DFT results

MgZrPd2 in Fm-3m; GGA-PBEsol; average volume per atom 17.0 Å³/atom